Relaxed structures from a DFT study of SiMe3Cl adsorbed on bare WC(0001), ending in W

They can include metastable forms and reference structures, such as a clean host or a free molecule. Learned potentials proposed many of the starting structures, and made any amorphous part.

A slab (C39ClH9SiW48), relaxed in r2SCAN+rVV10 with the first 36 atoms held:
98
Lattice="10.0706 0 0 -5.0353 8.7213 0 0 0 29" pbc="T T F"
W 0 0 5
W 5.035 0 5
W 2.518 1.454 5
W 7.553 1.454 5
W 0 2.907 5
W 5.035 2.907 5
W -2.518 4.361 5
W 2.518 4.361 5
W 0 5.814 5
W 5.035 5.814 5
W -2.518 7.268 5
W 2.518 7.268 5
C 1.679 0 6.416
C 6.714 0 6.416
C -0.839 1.454 6.416
C 4.196 1.454 6.416
C 1.679 2.907 6.416
C 6.714 2.907 6.416
C -0.839 4.361 6.416
C 4.196 4.361 6.416
C -3.357 5.814 6.416
C 1.679 5.814 6.416
C -0.839 7.268 6.416
C 4.196 7.268 6.416
W 0 0 7.833
W 5.035 0 7.833
W 2.518 1.454 7.833
W 7.553 1.454 7.833
W 0 2.907 7.833
W 5.035 2.907 7.833
W -2.518 4.361 7.833
W 2.518 4.361 7.833
W 0 5.814 7.833
W 5.035 5.814 7.833
W -2.518 7.268 7.833
W 2.518 7.268 7.833
C 1.679 0 9.253
C 6.714 0.001 9.253
C -0.84 1.455 9.253
C 4.197 1.455 9.253
C 1.679 2.908 9.253
C 6.714 2.909 9.255
C -0.841 4.361 9.254
C 4.198 4.361 9.253
C -3.356 5.813 9.255
C 1.679 5.815 9.253
C -0.84 7.268 9.253
C 4.197 7.268 9.253
W 0 0.001 10.669
W 5.035 0 10.669
W 2.518 1.454 10.67
W 7.553 1.456 10.671
W -0.002 2.908 10.671
W 5.037 2.909 10.673
W -2.518 4.361 10.676
W 2.519 4.361 10.67
W -0.002 5.813 10.671
W 5.037 5.813 10.673
W -2.518 7.265 10.671
W 2.518 7.268 10.67
C 4.195 1.451 12.101
C 9.23 1.454 12.102
C 1.677 2.905 12.101
C 6.719 2.915 12.114
C -0.85 4.359 12.114
C 4.197 4.359 12.105
C 1.677 5.812 12.101
C 6.719 5.803 12.114
C -0.841 7.264 12.102
C 4.195 7.267 12.102
C -3.358 8.719 12.101
C 1.677 8.72 12.101
W 10.068 0.003 13.458
W 7.549 1.443 13.456
W 2.518 1.451 13.46
W 0.013 2.907 13.456
W 5.03 2.898 13.46
W 2.518 4.36 13.458
W 7.548 4.36 13.517
W 0.013 5.813 13.456
W 5.029 5.822 13.46
W -2.522 7.277 13.456
W 2.518 7.268 13.46
W -0.002 8.718 13.457
H 4.608 2.848 16.186
Cl -2.226 4.351 16.184
H 4.609 5.857 16.188
H 5.805 1.919 17.102
C 5.165 2.803 17.13
C 5.165 5.902 17.133
H 5.805 6.785 17.107
Si 6.126 4.352 17.454
H 4.421 2.665 17.922
H 4.42 6.038 17.924
C 6.899 4.349 19.145
H 7.525 3.467 19.289
H -2.552 5.235 19.296
H 6.123 4.343 19.914

A slab (C39ClH9SiW48), relaxed in r2SCAN+rVV10 with the first 36 atoms held:
98
Lattice="10.0706 0 0 -5.0353 8.7213 0 0 0 29" pbc="T T F"
W 0 0 5
W 5.035 0 5
W 2.518 1.454 5
W 7.553 1.454 5
W 0 2.907 5
W 5.035 2.907 5
W -2.518 4.361 5
W 2.518 4.361 5
W 0 5.814 5
W 5.035 5.814 5
W -2.518 7.268 5
W 2.518 7.268 5
C 1.679 0 6.416
C 6.714 0 6.416
C -0.839 1.454 6.416
C 4.196 1.454 6.416
C 1.679 2.907 6.416
C 6.714 2.907 6.416
C -0.839 4.361 6.416
C 4.196 4.361 6.416
C -3.357 5.814 6.416
C 1.679 5.814 6.416
C -0.839 7.268 6.416
C 4.196 7.268 6.416
W 0 0 7.833
W 5.035 0 7.833
W 2.518 1.454 7.833
W 7.553 1.454 7.833
W 0 2.907 7.833
W 5.035 2.907 7.833
W -2.518 4.361 7.833
W 2.518 4.361 7.833
W 0 5.814 7.833
W 5.035 5.814 7.833
W -2.518 7.268 7.833
W 2.518 7.268 7.833
C 1.679 0 9.253
C 6.714 0.001 9.253
C -0.84 1.455 9.253
C 4.197 1.454 9.253
C 1.679 2.908 9.253
C 6.714 2.909 9.255
C -0.841 4.361 9.254
C 4.198 4.361 9.253
C -3.356 5.813 9.255
C 1.679 5.815 9.253
C -0.84 7.268 9.253
C 4.197 7.268 9.253
W 0 0.001 10.669
W 5.035 0 10.669
W 2.518 1.454 10.67
W 7.553 1.456 10.671
W -0.002 2.908 10.671
W 5.037 2.909 10.673
W -2.518 4.361 10.676
W 2.519 4.361 10.67
W -0.002 5.813 10.671
W 5.037 5.813 10.673
W -2.518 7.265 10.671
W 2.518 7.268 10.67
C 4.195 1.451 12.101
C 9.23 1.454 12.102
C 1.677 2.905 12.101
C 6.719 2.915 12.114
C -0.85 4.359 12.114
C 4.197 4.359 12.105
C 1.677 5.812 12.101
C 6.719 5.803 12.114
C -0.841 7.264 12.102
C 4.195 7.267 12.102
C -3.358 8.718 12.101
C 1.677 8.72 12.101
W 10.068 0.003 13.457
W 7.549 1.443 13.456
W 2.518 1.451 13.46
W 0.013 2.907 13.456
W 5.03 2.897 13.46
W 2.518 4.359 13.458
W 7.548 4.36 13.516
W 0.013 5.813 13.455
W 5.029 5.822 13.461
W -2.522 7.277 13.456
W 2.518 7.268 13.46
W -0.002 8.718 13.457
H 4.634 2.818 16.197
Cl -2.224 4.351 16.18
H 4.582 5.795 16.158
H 5.771 6.773 17.035
H 5.83 1.91 17.134
C 5.183 2.789 17.146
C 5.145 5.881 17.096
Si 6.128 4.352 17.45
H 4.434 2.656 17.934
H 4.403 6.032 17.887
C 6.896 4.389 19.142
H 7.53 3.517 19.307
H -2.567 5.285 19.28
H 6.114 4.389 19.907

A slab (C39ClH9SiW48), relaxed in r2SCAN+rVV10 with the first 36 atoms held:
98
Lattice="10.0706 0 0 -5.0353 8.7213 0 0 0 29" pbc="T T F"
W 0 0 5
W 5.035 0 5
W 2.518 1.454 5
W 7.553 1.454 5
W 0 2.907 5
W 5.035 2.907 5
W -2.518 4.361 5
W 2.518 4.361 5
W 0 5.814 5
W 5.035 5.814 5
W -2.518 7.268 5
W 2.518 7.268 5
C 1.679 0 6.416
C 6.714 0 6.416
C -0.839 1.454 6.416
C 4.196 1.454 6.416
C 1.679 2.907 6.416
C 6.714 2.907 6.416
C -0.839 4.361 6.416
C 4.196 4.361 6.416
C -3.357 5.814 6.416
C 1.679 5.814 6.416
C -0.839 7.268 6.416
C 4.196 7.268 6.416
W 0 0 7.833
W 5.035 0 7.833
W 2.518 1.454 7.833
W 7.553 1.454 7.833
W 0 2.907 7.833
W 5.035 2.907 7.833
W -2.518 4.361 7.833
W 2.518 4.361 7.833
W 0 5.814 7.833
W 5.035 5.814 7.833
W -2.518 7.268 7.833
W 2.518 7.268 7.833
C 1.679 0 9.253
C 6.714 0.001 9.253
C -0.839 1.455 9.253
C 4.197 1.454 9.253
C 1.678 2.908 9.253
C 6.715 2.909 9.254
C -0.841 4.361 9.255
C 4.197 4.361 9.253
C -3.356 5.813 9.254
C 1.678 5.815 9.253
C -0.839 7.267 9.253
C 4.197 7.268 9.253
W -0.001 0.001 10.669
W 5.035 -0.001 10.669
W 2.517 1.454 10.67
W 7.553 1.456 10.671
W -0.002 2.908 10.673
W 5.037 2.909 10.671
W -2.517 4.361 10.677
W 2.518 4.361 10.67
W -0.002 5.813 10.673
W 5.037 5.813 10.671
W -2.518 7.266 10.671
W 2.517 7.268 10.67
C 4.195 1.452 12.101
C 9.229 1.453 12.102
C 1.677 2.905 12.102
C 6.718 2.915 12.112
C -0.851 4.359 12.117
C 4.197 4.359 12.102
C 1.677 5.812 12.102
C 6.717 5.803 12.112
C -0.842 7.265 12.103
C 4.195 7.266 12.101
C -3.359 8.719 12.101
C 1.677 8.72 12.101
W 10.068 0 13.458
W 7.546 1.443 13.456
W 2.517 1.453 13.46
W 0.008 2.902 13.46
W 5.03 2.896 13.457
W 2.52 4.36 13.457
W 7.55 4.36 13.517
W 0.009 5.817 13.46
W 5.029 5.823 13.456
W -2.525 7.277 13.455
W 2.517 7.267 13.46
W -0.001 8.72 13.457
H 0.442 2.853 16.179
Cl 7.282 4.372 16.198
H 0.448 5.837 16.194
H -0.761 1.911 17.076
C -0.117 2.792 17.121
C -0.092 5.883 17.148
H -0.719 6.776 17.138
Si -1.069 4.343 17.463
H 0.624 2.637 17.912
H 0.666 6.002 17.929
C -1.835 4.333 19.157
H 7.609 3.452 19.302
H -2.45 5.22 19.317
H -1.052 4.322 19.92

A slab (C39ClH9SiW48), relaxed in r2SCAN+rVV10 with the first 36 atoms held:
98
Lattice="10.0706 0 0 -5.0353 8.7213 0 0 0 29" pbc="T T F"
W 0 0 5
W 5.035 0 5
W 2.518 1.454 5
W 7.553 1.454 5
W 0 2.907 5
W 5.035 2.907 5
W -2.518 4.361 5
W 2.518 4.361 5
W 0 5.814 5
W 5.035 5.814 5
W -2.518 7.268 5
W 2.518 7.268 5
C 1.679 0 6.416
C 6.714 0 6.416
C -0.839 1.454 6.416
C 4.196 1.454 6.416
C 1.679 2.907 6.416
C 6.714 2.907 6.416
C -0.839 4.361 6.416
C 4.196 4.361 6.416
C -3.357 5.814 6.416
C 1.679 5.814 6.416
C -0.839 7.268 6.416
C 4.196 7.268 6.416
W 0 0 7.833
W 5.035 0 7.833
W 2.518 1.454 7.833
W 7.553 1.454 7.833
W 0 2.907 7.833
W 5.035 2.907 7.833
W -2.518 4.361 7.833
W 2.518 4.361 7.833
W 0 5.814 7.833
W 5.035 5.814 7.833
W -2.518 7.268 7.833
W 2.518 7.268 7.833
C 1.679 0 9.253
C 6.714 0.001 9.253
C -0.839 1.454 9.253
C 4.196 1.454 9.253
C 1.679 2.908 9.253
C 6.714 2.909 9.254
C -0.84 4.361 9.254
C 4.197 4.362 9.254
C -3.357 5.814 9.255
C 1.679 5.815 9.253
C -0.84 7.268 9.253
C 4.197 7.267 9.254
W 0 0 10.67
W 5.035 0 10.671
W 2.518 1.453 10.671
W 7.553 1.455 10.671
W -0.001 2.908 10.671
W 5.036 2.909 10.671
W -2.518 4.361 10.674
W 2.519 4.361 10.671
W 0 5.814 10.67
W 5.036 5.814 10.675
W -2.518 7.267 10.672
W 2.518 7.268 10.671
C 4.195 1.452 12.103
C 9.23 1.452 12.102
C 1.678 2.905 12.103
C 6.714 2.908 12.107
C -0.841 4.359 12.106
C 4.196 4.361 12.107
C 1.678 5.812 12.102
C 6.711 5.81 12.114
C -0.84 7.266 12.103
C 4.196 7.265 12.107
C -3.358 8.72 12.103
C 1.677 8.72 12.103
W -0.003 0.004 13.457
W 2.517 1.452 13.461
W 7.551 1.451 13.458
W 0.003 2.906 13.459
W 5.032 2.902 13.457
W -2.513 4.358 13.477
W 2.516 4.357 13.458
W 0.004 5.814 13.457
W 5.03 5.816 13.478
W -2.515 7.272 13.458
W 2.515 7.271 13.459
W -0.001 8.72 13.461
H 5.119 6.309 15.841
H -2.114 4.688 15.869
H 4.458 4.83 16.611
H 7.038 3.373 16.664
H -2.379 7.565 16.667
C -2.467 4.289 16.839
C 4.937 5.791 16.804
H 4.238 6.429 17.35
H -1.563 4.04 17.401
Si 6.582 5.612 17.661
C -2.581 7.231 17.692
H -1.624 7.144 18.21
H -3.168 8.008 18.186
Cl 6.213 5.003 19.607

A slab (C39ClH9SiW48), relaxed in r2SCAN+rVV10 with the first 36 atoms held:
98
Lattice="10.0706 0 0 -5.0353 8.7213 0 0 0 29" pbc="T T F"
W 0 0 5
W 5.035 0 5
W 2.518 1.454 5
W 7.553 1.454 5
W 0 2.907 5
W 5.035 2.907 5
W -2.518 4.361 5
W 2.518 4.361 5
W 0 5.814 5
W 5.035 5.814 5
W -2.518 7.268 5
W 2.518 7.268 5
C 1.679 0 6.416
C 6.714 0 6.416
C -0.839 1.454 6.416
C 4.196 1.454 6.416
C 1.679 2.907 6.416
C 6.714 2.907 6.416
C -0.839 4.361 6.416
C 4.196 4.361 6.416
C -3.357 5.814 6.416
C 1.679 5.814 6.416
C -0.839 7.268 6.416
C 4.196 7.268 6.416
W 0 0 7.833
W 5.035 0 7.833
W 2.518 1.454 7.833
W 7.553 1.454 7.833
W 0 2.907 7.833
W 5.035 2.907 7.833
W -2.518 4.361 7.833
W 2.518 4.361 7.833
W 0 5.814 7.833
W 5.035 5.814 7.833
W -2.518 7.268 7.833
W 2.518 7.268 7.833
C 1.671 0.001 9.257
C -0.838 1.449 9.259
C 4.197 1.453 9.252
C 1.679 2.909 9.252
C 6.715 2.904 9.252
C -0.837 4.362 9.252
C 4.199 4.364 9.256
C 1.683 5.82 9.258
C 6.71 5.815 9.254
C -0.839 7.269 9.252
C 4.195 7.268 9.268
C 1.682 8.719 9.265
W 5.034 0 10.668
W 2.512 1.455 10.661
W 7.556 1.45 10.675
W 0.002 2.906 10.664
W 5.037 2.907 10.662
W -2.517 4.362 10.656
W 2.522 4.364 10.665
W 0.004 5.819 10.664
W 5.035 5.816 10.678
W -2.526 7.269 10.662
W 2.522 7.268 10.694
W 5.03 8.718 10.687
C 1.659 0.003 12.109
C 6.708 0.005 12.143
C -0.831 1.446 12.123
C 4.189 1.459 12.089
C 1.68 2.912 12.094
C 6.714 2.905 12.09
C -0.831 4.364 12.088
C 4.198 4.359 12.107
C -3.356 5.812 12.092
C 1.678 5.807 12.11
C -0.847 7.263 12.092
C 4.206 7.256 12.17
W 2.524 1.463 13.436
W 0.007 2.922 13.444
W 5.021 2.909 13.436
W -2.502 4.36 13.422
W 2.509 4.356 13.448
W -0.011 5.795 13.448
W -2.501 7.263 13.432
W 0.035 0.02 13.546
W 4.959 0.006 13.461
W 7.576 1.517 13.466
W 5.079 5.764 13.527
W 2.499 7.228 13.517
Cl 6.593 0.102 15.245
H 5.851 4.912 15.343
H 0.449 0.726 15.515
Si 4.217 7.05 15.7
C 5.409 5.611 16.102
C 5.037 8.693 16.217
H 6.282 6.029 16.607
H 9.339 0.553 16.779
H 4.855 4.941 16.762
H 2.415 5.799 16.886
H -4.185 8.441 16.858
C 2.969 6.716 17.095
H 2.259 7.515 17.291
H 3.565 6.562 18

A slab (C39ClH9SiW48), relaxed in rev-vdW-DF2 with the first 36 atoms held:
98
Lattice="10.1008 0 0 -5.0504 8.7475 0 0 0 29.087" pbc="T T F"
W 0 0 5.015
W 5.05 0 5.015
W 2.526 1.458 5.015
W 7.576 1.458 5.015
W 0 2.916 5.015
W 5.05 2.916 5.015
W -2.526 4.374 5.015
W 2.526 4.374 5.015
W 0 5.831 5.015
W 5.05 5.831 5.015
W -2.526 7.29 5.015
W 2.526 7.29 5.015
C 1.684 0 6.435
C 6.734 0 6.435
C -0.842 1.458 6.435
C 4.209 1.458 6.435
C 1.684 2.916 6.435
C 6.734 2.916 6.435
C -0.841 4.374 6.435
C 4.209 4.374 6.435
C -3.367 5.831 6.435
C 1.684 5.831 6.435
C -0.842 7.29 6.435
C 4.209 7.29 6.435
W 0 0 7.857
W 5.05 0 7.857
W 2.526 1.458 7.857
W 7.576 1.458 7.857
W 0 2.916 7.857
W 5.05 2.916 7.857
W -2.526 4.374 7.857
W 2.526 4.374 7.857
W 0 5.831 7.857
W 5.05 5.831 7.857
W -2.526 7.29 7.857
W 2.526 7.29 7.857
C 1.684 0 9.281
C 6.734 0.001 9.28
C -0.842 1.459 9.281
C 4.209 1.459 9.281
C 1.683 2.917 9.281
C 6.734 2.918 9.282
C -0.843 4.374 9.282
C 4.21 4.374 9.281
C -3.367 5.831 9.282
C 1.683 5.832 9.281
C -0.842 7.289 9.281
C 4.209 7.29 9.281
W 0 0.001 10.702
W 5.05 0 10.702
W 2.525 1.458 10.702
W 7.575 1.461 10.704
W -0.002 2.917 10.704
W 5.052 2.917 10.705
W -2.526 4.374 10.708
W 2.526 4.374 10.702
W -0.002 5.831 10.704
W 5.052 5.831 10.705
W -2.525 7.287 10.704
W 2.525 7.29 10.702
C 6.733 -0.001 12.138
C 4.208 1.455 12.138
C 9.257 1.459 12.139
C 1.682 2.914 12.138
C 4.21 4.373 12.141
C 1.682 5.831 12.138
C -0.844 7.286 12.139
C 4.208 7.29 12.138
C -3.368 8.746 12.138
C 6.74 2.925 12.15
C -0.853 4.372 12.151
C -3.361 5.821 12.151
W -0.002 0.003 13.497
W 7.572 1.447 13.496
W 2.526 1.457 13.499
W 0.013 2.915 13.496
W 5.045 2.907 13.498
W 2.525 4.373 13.498
W 0.013 5.832 13.496
W 5.044 5.84 13.499
W -2.529 7.3 13.495
W 2.525 7.29 13.5
W -0.002 8.745 13.497
W 7.569 4.374 13.553
Cl -2.225 4.37 16.21
H 4.615 5.84 16.192
H 4.681 2.812 16.255
C 5.164 5.921 17.149
H 5.792 6.823 17.107
C 5.202 2.812 17.229
H 5.85 1.924 17.267
Si 6.154 4.387 17.51
H 4.402 6.061 17.935
H 4.423 2.711 18.005
C 6.948 4.443 19.201
H -2.538 5.347 19.32
H 7.589 3.565 19.369
H 6.17 4.452 19.979

A slab (C39ClH9SiW48), relaxed in vdW-DF2 with the first 36 atoms held:
98
Lattice="10.3133 0 0 -5.1566 8.9315 0 0 0 29.6989" pbc="T T F"
W 0 0 5.12
W 5.156 0 5.12
W 2.579 1.489 5.12
W 7.735 1.489 5.12
W 0 2.977 5.12
W 5.156 2.977 5.12
W -2.579 4.466 5.12
W 2.579 4.466 5.12
W 0 5.954 5.12
W 5.156 5.954 5.12
W -2.579 7.443 5.12
W 2.579 7.443 5.12
C 1.719 0 6.571
C 6.876 0 6.571
C -0.859 1.489 6.571
C 4.297 1.489 6.571
C 1.719 2.977 6.571
C 6.876 2.977 6.571
C -0.859 4.466 6.571
C 4.297 4.466 6.571
C -3.438 5.954 6.571
C 1.72 5.954 6.571
C -0.859 7.443 6.571
C 4.297 7.443 6.571
W 0 0 8.022
W 5.156 0 8.022
W 2.579 1.489 8.022
W 7.735 1.489 8.022
W 0 2.977 8.022
W 5.156 2.977 8.022
W -2.579 4.466 8.022
W 2.579 4.466 8.022
W 0 5.954 8.022
W 5.156 5.954 8.022
W -2.579 7.443 8.022
W 2.579 7.443 8.022
C 1.719 0 9.473
C 6.876 0.001 9.473
C -0.86 1.49 9.473
C 4.298 1.489 9.473
C 1.719 2.978 9.473
C 6.876 2.979 9.475
C -0.861 4.466 9.475
C 4.298 4.466 9.474
C -3.437 5.954 9.475
C 1.719 5.955 9.473
C -0.86 7.443 9.473
C 4.298 7.443 9.473
W 0 0.001 10.922
W 5.157 0 10.922
W 2.578 1.489 10.923
W 7.735 1.491 10.924
W -0.002 2.978 10.924
W 5.158 2.978 10.924
W -2.578 4.466 10.93
W 2.579 4.466 10.923
W -0.002 5.954 10.924
W 5.158 5.954 10.924
W -2.578 7.441 10.924
W 2.578 7.443 10.923
C 4.296 1.486 12.386
C 9.453 1.488 12.388
C 1.718 2.975 12.387
C 6.88 2.983 12.397
C -0.867 4.464 12.398
C 4.297 4.464 12.388
C -3.433 5.946 12.397
C 1.718 5.953 12.387
C -0.861 7.44 12.388
C 4.296 7.443 12.387
C -3.439 8.929 12.387
C 1.718 8.93 12.387
W -0.001 0.002 13.775
W 2.579 1.488 13.777
W 7.732 1.48 13.774
W 0.01 2.976 13.773
W 5.152 2.97 13.773
W 2.58 4.466 13.775
W 7.73 4.466 13.818
W 0.01 5.955 13.773
W 5.151 5.961 13.773
W 2.579 7.443 13.777
W -2.582 7.451 13.773
W -0.001 8.93 13.775
Cl -2.261 4.459 16.802
H 4.892 2.931 16.873
H 4.912 6.036 16.875
H 5.988 2.018 17.919
C 5.368 2.916 17.858
C 5.392 6.045 17.858
H 6.027 6.933 17.914
Si 6.371 4.473 18.168
H 4.572 2.835 18.606
H 4.601 6.141 18.609
C 7.169 4.466 19.873
H 7.787 3.578 20.017
H -2.514 5.347 20.018
H 6.395 4.472 20.647

A slab (C39ClH9SiW48), relaxed in rev-vdW-DF2 with the first 36 atoms held:
98
Lattice="10.1008 0 0 -5.0504 8.7475 0 0 0 29.087" pbc="T T F"
W 0 0 5.015
W 5.05 0 5.015
W 2.526 1.458 5.015
W 7.576 1.458 5.015
W 0 2.916 5.015
W 5.05 2.916 5.015
W -2.526 4.374 5.015
W 2.526 4.374 5.015
W 0 5.831 5.015
W 5.05 5.831 5.015
W -2.526 7.29 5.015
W 2.526 7.29 5.015
C 1.684 0 6.435
C 6.734 0 6.435
C -0.842 1.458 6.435
C 4.209 1.458 6.435
C 1.684 2.916 6.435
C 6.734 2.916 6.435
C -0.841 4.374 6.435
C 4.209 4.374 6.435
C -3.367 5.831 6.435
C 1.684 5.831 6.435
C -0.842 7.29 6.435
C 4.209 7.29 6.435
W 0 0 7.857
W 5.05 0 7.857
W 2.526 1.458 7.857
W 7.576 1.458 7.857
W 0 2.916 7.857
W 5.05 2.916 7.857
W -2.526 4.374 7.857
W 2.526 4.374 7.857
W 0 5.831 7.857
W 5.05 5.831 7.857
W -2.526 7.29 7.857
W 2.526 7.29 7.857
C 1.676 0.001 9.284
C -0.84 1.454 9.286
C 4.209 1.457 9.279
C 1.684 2.917 9.28
C 6.735 2.913 9.279
C -0.84 4.375 9.279
C 4.211 4.377 9.284
C 1.688 5.838 9.285
C 6.73 5.833 9.281
C -0.842 7.291 9.279
C 4.207 7.29 9.294
C 1.687 8.745 9.291
W 5.05 0 10.7
W 2.52 1.459 10.695
W 7.579 1.455 10.708
W 0.003 2.915 10.697
W 5.052 2.916 10.696
W -2.524 4.375 10.69
W 2.529 4.377 10.699
W 0.004 5.836 10.697
W 5.049 5.834 10.711
W -2.533 7.291 10.696
W 2.529 7.29 10.726
W 5.045 8.744 10.72
C 1.664 0.004 12.146
C 4.204 1.463 12.127
C 1.685 2.92 12.131
C 6.734 2.913 12.127
C -0.833 4.376 12.124
C 4.211 4.374 12.144
C 1.683 5.826 12.147
C 6.733 5.829 12.13
C -0.847 7.286 12.128
C 6.728 0.006 12.176
C -0.834 1.45 12.159
C 4.218 7.279 12.204
W 4.976 0.005 13.502
W 2.533 1.467 13.477
W 7.6 1.522 13.507
W 0.009 2.931 13.484
W 5.037 2.92 13.477
W -2.508 4.372 13.462
W 2.518 4.369 13.489
W -0.011 5.812 13.488
W -2.508 7.286 13.474
W 0.035 0.017 13.584
W 5.092 5.788 13.566
W 2.505 7.253 13.559
Cl 6.611 0.109 15.294
H 5.866 4.923 15.383
H 0.452 0.723 15.548
Si 4.205 7.068 15.742
C 5.412 5.624 16.145
C 5.046 8.713 16.258
H 6.285 6.049 16.662
H 9.366 0.562 16.824
H 4.853 4.943 16.804
H 2.4 5.815 16.95
H -4.2 8.453 16.901
C 2.966 6.735 17.159
H 2.256 7.545 17.356
H 3.568 6.578 18.07

A slab (C39ClH9SiW48), relaxed in vdW-DF2 with the first 36 atoms held:
98
Lattice="10.3133 0 0 -5.1566 8.9315 0 0 0 29.6989" pbc="T T F"
W 0 0 5.12
W 5.156 0 5.12
W 2.579 1.489 5.12
W 7.735 1.489 5.12
W 0 2.977 5.12
W 5.156 2.977 5.12
W -2.579 4.466 5.12
W 2.579 4.466 5.12
W 0 5.954 5.12
W 5.156 5.954 5.12
W -2.579 7.443 5.12
W 2.579 7.443 5.12
C 1.719 0 6.571
C 6.876 0 6.571
C -0.859 1.489 6.571
C 4.297 1.489 6.571
C 1.719 2.977 6.571
C 6.876 2.977 6.571
C -0.859 4.466 6.571
C 4.297 4.466 6.571
C -3.438 5.954 6.571
C 1.72 5.954 6.571
C -0.859 7.443 6.571
C 4.297 7.443 6.571
W 0 0 8.022
W 5.156 0 8.022
W 2.579 1.489 8.022
W 7.735 1.489 8.022
W 0 2.977 8.022
W 5.156 2.977 8.022
W -2.579 4.466 8.022
W 2.579 4.466 8.022
W 0 5.954 8.022
W 5.156 5.954 8.022
W -2.579 7.443 8.022
W 2.579 7.443 8.022
C 1.715 -0.001 9.481
C 6.876 0 9.484
C 4.298 1.488 9.474
C 9.454 1.485 9.478
C 1.72 2.977 9.472
C 6.878 2.975 9.475
C -0.859 4.466 9.473
C 4.3 4.468 9.475
C -3.439 5.956 9.479
C 1.72 5.958 9.474
C -0.861 7.445 9.475
C 4.297 7.444 9.483
W 5.156 0.001 10.925
W 2.574 1.487 10.918
W 7.737 1.487 10.929
W 0.002 2.977 10.915
W 5.16 2.975 10.917
W -2.577 4.469 10.917
W 2.58 4.467 10.912
W 0.001 5.959 10.915
W 5.158 5.955 10.929
W -2.583 7.445 10.927
W 2.58 7.445 10.933
W 5.153 8.93 10.936
C -0.857 1.484 12.399
C 4.293 1.489 12.384
C 1.72 2.979 12.376
C 6.878 2.974 12.383
C -0.854 4.466 12.376
C 4.296 4.459 12.377
C -3.438 5.953 12.405
C 1.716 5.955 12.383
C -0.857 7.444 12.382
C 4.297 7.442 12.423
C -3.453 8.93 12.41
C 1.714 8.928 12.435
W 0.026 0.009 13.835
W 5.082 0.002 13.787
W 2.593 1.524 13.76
W 7.763 1.553 13.791
W 0.004 2.979 13.756
W 5.141 3.005 13.763
W 7.749 4.434 13.758
W 2.575 4.47 13.751
W -0.02 5.934 13.759
W 5.16 5.94 13.797
W -2.561 7.436 13.792
W 2.581 7.378 13.797
Cl 6.847 0.003 15.672
H -0.418 0.723 16.058
Si -4.208 7.361 16.102
H 4.266 5.597 16.686
H -1.897 8.285 16.825
C -5.136 8.926 16.761
H -1.922 6.516 16.937
H 5.895 4.996 17.031
C 5.26 5.883 17.028
C -2.519 7.421 17.054
H 0.72 0.583 17.36
H 4.341 8.593 17.382
H 5.164 6.243 18.06
H -2.825 7.493 18.106
